{"compound": "Ta₃Mo", "space_group": "P2/m", "method": "LDA", "average volume per atom [Å³/atom]": 16.6}
{"compound": "Cd₅S₃Te₂", "space_group": "C2", "method": "r2SCAN", "average volume per atom [Å³/atom]": 28.9}
{"compound": "Mo4ZnGeC2", "space_group": "P-6m2", "method": "PBEsol", "average volume per atom [Å³/atom]": 13.0}
{"compound": "LaSc₅O₉", "space_group": "Cm", "method": "r2SCAN", "average volume per atom [Å³/atom]": 12.0}